Computed values

hexagonal SrAl₅ in P6/mmm, interstitial N atom (Nᵢ) by r2SCAN (remark: in a cell of 12 atoms) → binding energy of a single interstitial N atom 1.51 eV, relaxation volume Ω_rel of an interstitial nitrogen atom 0.9 Å³
tetragonal ZrNbCu in P4/nmm, interstitial N atom (Nᵢ) by r2SCAN → binding energy of a single interstitial N atom 2.93 eV, relaxation volume Ω_rel of an interstitial nitrogen atom 8.0 Å³, change in total magnetic moment of the cell on adding one N atom 0.00 Bohr magnetons
tetragonal Zr₃Ge in P4₂/n, interstitial N atom (Nᵢ) by r2SCAN → binding energy of a single interstitial N atom 2.72 eV, relaxation volume Ω_rel of an interstitial nitrogen atom 6.9 Å³, change in total magnetic moment of the cell on adding one N atom 0.11 Bohr magnetons
Dy2FeN3 in Immm, interstitial N by r2SCAN (remark: may include the filling of a band) → binding energy of a single interstitial N atom -2.62 eV